DFT results

When ordered Hf$_{0.875}$Ti$_{0.125}$C [R$\bar{3}$m, rhombohedral] is calculated with r2SCAN+SOC, the D(E) averaged from about 0.4 eV below to about 0.4 eV above E$_{F}$ is 0.126 states/eV per atom. When Zr$_{3}$CoGe$_{2}$ [Pnma, orthorhombic] is calculated with DFT (LDA) (remark: doubtful: it includes the strain energy of another functional's geometry), the formation energy per atom is -0.74 eV atom⁻¹. When CoNi$_{2}$Pt$_{2}$Pd [I$\bar{4}$m2, tetragonal] is calculated with EAM (force field), the θ$_{D}$ from elastic constants is 288.4 K. When KEuSiS4 [P21/m] is calculated with hybrid DFT (HSE06) (remark: doubtful: the run may have ended in a false, metastable or unconverged electronic or spin state), the D(E) averaged from about 0.4 eV below to about 0.4 eV above E$_{F}$ is 0.206 states/eV per atom and the degree of spin polarisation around E$_{F}$ is 88.31 %. We ran rev-vdW-DF2 on ordered ScP$_{0.5}$Sb$_{0.5}$ [P4/mmm, tetragonal] and found that its D(E) averaged from about 0.4 eV below to about 0.4 eV above E$_{F}$ is 0.165 states/eV per atom. We ran r2SCAN+rVV10 on Co substituting for Ni in Cr2NiB2 [Immm] (1 in 7) and found that its substitutional energy is 0.16 eV. When BaPt2Cu2Au [Cccm] is calculated with r2SCAN+SOC, the average volume per atom is 18.9 Å³/atom. When S substituting for Cl (site 3 of 3) in Zn2Cl3Br [Pmm2] (1 in 12) is calculated with rVV10, the total spin magnetic moment of the cell is 1 μ_B and the maximum site-projected spin moment is 0.559 μ_B.